First-principles data

When trigonal W2Al (space group P-3m1) is calculated with BEEF-vdW, the lowest optical phonon at the zone centre (negative if imaginary) is 148.9 cm⁻¹. When trigonal ordered Mg1.5Zn0.5CuSi (space group P3m1) is calculated with DFT (r2SCAN), the volume is 16.2 Å³ per atom. We ran hybrid DFT (HSE06) on tetragonal TiCoAgCu (space group P4mm) (pressurized to 4 GPa) and found that its density of states within about 0.2 eV of the Fermi level is 0.662 states/eV per atom and its mean Fermi velocity is 2.685 10⁵ m/s. We ran DFT-PBEsol on rhombohedral Ag2SrSnCl6 (space group R3) and found that its shear modulus (Hill average) is 5.30 GPa, its Young's modulus (Hill average) is 15.13 GPa, its elastic constant C11 is 44.53 GPa, its elastic constant C12 is 34.79 GPa and its elastic constant C13 is 31.33 GPa.